DFT results

[HSE06] Al5N2P3 [#160]: calculated E_gap = 0.75 eV
[PET-OMat-S (machine-learned potential)] Pt3Te2 [#155] (remark: without LO-TO splitting): maximum zone-center phonon frequency (no LO-TO splitting) = 168 1/cm
[LDA] AgInSiS4 [#82]: calculated minimum direct band gap = 1.823 eV
[PBEsol] half-Heusler GdPdSb (remark: without LO-TO splitting): maximum zone-center phonon frequency (no LO-TO splitting) = 147 1/cm
[PBEsol] MnP-type PdSi [Pnma], -3% biaxial strain in the (001) plane, other dimensions held: DOS near E_F (about ±0.2 eV) = 0.266 states/eV per atom, strain energy = 33.06 meV per atom, mean in-plane stress (negative in compression) = -13.10 GPa
[PBEsol] TlInSeCl6 [#82], -0.8% [001] uniaxial strain: calculated minimum direct band gap = 2.235 eV
[HSE06] YPd2P2 [#123]: bulk modulus B = 131 GPa
[PET-OMat-S (machine-learned potential)] NiSnSb [F-43m] (remark: without LO-TO splitting): maximum zone-center phonon frequency (no LO-TO splitting) = 134 1/cm
[PBEsol+DMFT] Co6ZnGaGe4 [#191]: largest long-lived d-shell local moment in the paramagnetic state = 0.334 μ_B, largest instantaneous d-shell magnetic moment = 1.384 μ_B, quasiparticle mass enhancement 1/Z = 1.615
[HSE06] Zr2AuGa [#47]: calculated E_gap = 0.00 eV
[MACE-MPA-0+D3(BJ) (machine-learned potential)] MgCd2Zn2O5 [#44]: volume = 13.7 Å³/atom
[HSE06+D3(BJ)] 1T-ZrTe2 [#164], +4.5% [1-100] uniaxial strain, lateral dimensions fixed: min. optical phonon freq. at Γ (imag. as negative) = 106.8 1/cm
[r²SCAN] Ba2AgCu [#160]: DOS near E_F (about ±0.2 eV) = 0.683 states/eV per atom, mean Fermi speed = 3.678 10⁵ m/s
[MACE-MPA-0 (machine-learned potential)] Nb4ZnC2P [#187]: bulk modulus B = 178 GPa
[r²SCAN] K2Na2SeTe [P4mm] (remark: doubtful): hole conductivity effective mass (directional harmonic mean) = 0.878 mₑ
[PBEsol] Zr2Co2Ag [#71]: ΔE_f = -0.23 eV/atom
[LDA] wurtzite ZnTe [P63mc], +2.4% biaxial strain in the (0001) plane: strain energy = 10.77 meV per atom, mean in-plane stress (negative in compression) = 2.616 GPa
[r²SCAN] Ti3Zn2Si [#123]: ρ(300 K) = 27.4 micro-ohm cm
[PBEsol] Cs2Rb2TlBr5 [C2]: bulk modulus B = 13 GPa
[r²SCAN] HfPdAgAl [#216], at 10 GPa (remark: without LO-TO splitting): maximum zone-center phonon frequency (no LO-TO splitting) = 257 1/cm
[r²SCAN] MgTe [R3m]: calculated E_gap = 3.13 eV [expt.: MgTe (phase not stated): band gap 3.49 eV]
[PBEsol] BaMg2P2 [#164]: volume = 24.6 Å³/atom
[PET-MAD-S 1.6 (machine-learned potential)] ordered W0.375Mo0.625 [#99]: min. optical phonon freq. at Γ (imag. as negative) = 66.89 1/cm
[HSE06] Ta2NbAu [#123]: min. optical phonon freq. at Γ (imag. as negative) = 104.3 1/cm
[PBEsol] MgScGa6 [#123]: DOS near E_F (about ±0.2 eV) = 0.463 states/eV per atom
[PBEsol] YScIn2N4 [#119]: volume = 12.7 Å³/atom
[MEAM (force field)] Mn2FeCoNi8 [#69] (remark: not the ground state): volume = 11.3 Å³/atom
[BEEF-vdW] ordered Zn0.5Cd0.5P2 [#7]: effective mass of electrons = 0.59 mₑ
[PBEsol] AgAlSiO4 [#82]: static dielectric constant κ = 6.7
[SevenNet-0 (machine-learned potential)] Sb2CrO2S3 [#139]: bulk modulus B = 69 GPa
[RS-DDH] In2AlP2As [P3m1], +1% biaxial strain in the (0001) plane, other dimensions held: calculated minimum direct band gap = 1.450 eV
[vdW-DF2] TaWMo4 [#12]: DOS near E_F (about ±0.4 eV) = 0.554 states/eV per atom